Simulation summary

Formula; Space group; Method; Cell volume per atom [Å³ per atom]
orthorhombic calcium cadmium fluoride Ca₃CdF₈; Cmmm, #65; PBE; 13.9